Calculated properties

r2SCAN run on K₂NaBi (space group P6₃/mmc), (101̄0) surface, thickness t = 4.9 Å finished: CBM depth below vacuum = 1.50 eV
vdW-DF-cx run on ordered Ba₀.₂₅Ca₀.₇₅Al₂ (space group P3m1), Ti incorporated on the Ca sublattice (next to 12 Al, 3 Ba and 1 Ca), on 1 of 9 sublattice sites (remark: doubtful: it includes the strain energy of another functional's geometry) finished: ΔE_sub = 1.47 eV
PBEsol run on Pb₄SnSe₂Te₃ (space group Cm), (010) surface, thickness t = 6.7 Å finished: surface formation energy = 0.46 J/m²
r2SCAN+rVV10 run on TiSn₂PtSe₈ (space group P2/m), neutral Pt-on-Se antisite defect (next to 2 Sn and 1 Ti), 24-atom supercell, referenced to the pure elements finished: defect formation energy = 1.06 eV
LDA run on MgCu₅Ga₂ (space group P4/mmm), neutral O interstitial, 32-atom supercell, referenced to the pure elements (remark: doubtful: it includes the strain energy of another functional's geometry) finished: defect formation energy = -2.41 eV
PBEsol run on Ti2VFe (space group P4/mmm), Ta substituting for V, 1 in 8 finished: density of states N(E) averaged over approximately E_F ± 0.4 eV = 1.058 states/eV per atom
HSE06 run on Y₃TiGa₁₂ (space group P4/mmm), neutral Ga vacancy defect (site 3 of 5), 32-atom supercell, referenced to the pure elements (remark: doubtful: it includes the strain energy of another functional's geometry) finished: defect formation energy = 0.72 eV
DD-PBE0 run on SrCa₅S₆ (space group C2/m), Bi incorporated on the S sublattice (site 1 of 2), on 1 of 18 sublattice sites (remark: doubtful) finished: calculated maximum gap around the Fermi energy = 1.239 eV
PBEsol run on SnSi₃C₂Ge₂ (space group P3m1), Bi incorporated on the Si sublattice (next to 3 C and 1 Ge), on 1 of 12 sublattice sites finished: ΔE_sub = 0.49 eV
r2SCAN run on Ag₅Sn₂ (space group P1̄), Zn incorporated on the Ag sublattice (next to 8 Ag and 4 Sn), on 1 of 20 sublattice sites finished: cell parameter a = 5.220 Å, unit-cell edge length b = 7.237 Å, cell parameter along the c axis = 7.691 Å, average nearest-neighbor distance at the 12-coordinate dopant site = 2.997 Å, relative change in mean atomic volume = -0.185 %
r2SCAN+D3(BJ) run on Au₂AsPO₈ (space group C2) finished: average electron effective mass = 2.68 mₑ
r2SCAN+SOC run on WMo3S6Te2 (space group Pm), neutral H interstitial, 24-atom cell, from the pure elements (remark: doubtful: it includes the strain energy of another functional's geometry) finished: defect formation energy = 1.35 eV
HSE06 run on CdSn₂O₂Br₂ (space group C2/m), 2D sheet, 2-layer stack finished: calculated lowest direct bandgap = 3.032 eV
SevenNet-l3i5 (machine-learned potential) run on Cs₄SeSO₆ (space group P3m1) finished: transverse sound velocity v_t of the polycrystalline aggregate = 1.061 km/s, Θ_D (elastic) = 121.8 K
r2SCAN run on ordered In₀.₅Ga₀.₅Sb (space group Pmc2₁), (110) surface, thickness t = 3.9 Å finished: surface formation energy = 0.38 J/m²
r2SCAN run on Pd₃AsSe (space group C2/m), (001) surface, thickness t = 6.4 Å finished: density of states N(E) averaged over approximately E_F ± 0.2 eV = 0.642 states/eV per atom